Simulation summary

We ran r²SCAN on a (111) film of Mg8SiSn3 (about 12 Å thick, with Zn for the outermost Mg) and found that its IP is 4.47 eV.
We ran r2SCAN+rVV10 on a neutral Ag-on-Ni antisite (Ag_Ni) in Ni-Ag-Al compound NiAgAl3 (P3m1) (simulation box of 45 atoms) and found that its density of states within about 0.4 eV of the Fermi energy is 0.212 states/eV per atom.
When the (110) surface of VCrIrSi (F-43m) (6.2 Å film) is calculated with PBEsol+DMFT, the theoretical VBM–CBM gap is 0.00 eV.
We ran r²SCAN on the (100) surface of Ta-Pd-Cu compound TaPd2Cu (I4/mmm) (7.7 Å thick film) and found that its density of states within about 0.2 eV of the Fermi energy is 0.730 states/eV per atom.
We ran HSE03 on the Ti-Ta-Rh compound Ti8Ta2Rh (P-1) and found that its density of states within about 0.4 eV of the Fermi energy is 0.923 states/eV per atom.
We ran r²SCAN on a neutral vacancy on the Nb sublattice (V_Nb) in nickel niobium oxide NiNbO4 (I41md) (simulation box of 36 atoms) and found that its mean outward relaxation of the nearest neighbours around the defect is 0.087 Å and its largest host-atom relaxation distance is 0.252 Å.
When a (100)-oriented In2AlAs2Sb surface (I-4m2) (6.5 Å thick film) is calculated with r²SCAN, the theoretical Eg^dir is 0.917 eV.
When Rh4Co (C2/m) is calculated with WC, the density of states within about 0.4 eV of the Fermi energy is 1.337 states/eV per atom, the electron spin polarization in an energy window around EF is -6.39 % and the maximum spin magnetic moment on a single atom is 1.686 μ_B.
When a neutral vacancy on the O sublattice (V_O) in silver oxide Ag3O (P-31m) (24-atom host supercell, O-rich regime) is calculated with PBEsol, the defect formation enthalpy ΔHf is 0.54 eV.
We ran LDA on the (100) surface of Sc-Pt-In compound Sc2Pt2In (P4/mbm) (11.3 Å thick film) (remark: doubtful) and found that its density of states within about 0.2 eV of the Fermi energy is 0.531 states/eV per atom.
We ran PBEsol+DMFT on Mg substituting for Mn (Mg_Mn) in manganese iron silicide Mn3Fe2Si3 (P63/mcm) (1 in every 12 substituted) and found that its maximum PM-phase persistent d-shell moment is 2.382 μ_B and its maximum instantaneous local moment of a d shell is 2.875 μ_B.
We ran r²SCAN on the Sr-In compound SrIn5 (P6/mmm) and found that its density of states within about 0.2 eV of the Fermi energy is 0.470 states/eV per atom.
When the (001) surface of MgLa3Al (Cmcm) (5.4 Å film) is calculated with r²SCAN, the E_vac − EF is 3.11 eV.
When a neutral Sr vacancy in Sr2IrCu3Ga4 (P-4m2) (30-atom cell) is calculated with r²SCAN, the mean outward relaxation of the nearest neighbours around the defect is -0.040 Å and the largest host-atom relaxation distance is 0.145 Å.
When Se substituting for Sb (Se_Sb) (site 4 of 5) in In7PAsSb5 (P1) (1 in every 10 substituted) is calculated with PBEsol (remark: doubtful), the ΔE_sub is -0.38 eV.
When a neutral vacancy on the Lu sublattice (V_Lu) in yttrium lutetium oxide YLuO3 (R3c) (simulation box of 30 atoms) is calculated with DD-r2SCANH, the theoretical occupied-unoccupied gap is 2.965 eV, the total spin moment per cell is 3 μ_B and the maximum spin magnetic moment on a single atom is 0.861 μ_B.